Formula; Case; Method; Remark; Result
acac adsorbed on Al-terminated θ-CuAl2(001) precovered with 10.9 O per nm²; 1.46 nm² cell, acac: acetylacetonate; optB88-vdW//rev-vdW-DF2; "the same calculation in rev-vdW-DF2 missed its lab check on clean surfaces; the surface itself rearranges; the layer has a lower arrangement that the search missed; may include a further rebuilding of the surface"; "formation energy (against CH4(g), H2O(g) and H2(g)) 2.20 eV; change in adsorption energy from the clean surface (positive if weaker) 0.01 eV"
the Al vacancy on fcc Al(331); ideal cut; DFT (PBEsol); not checked against measurements; formation energy (against the bulk) 0.17 eV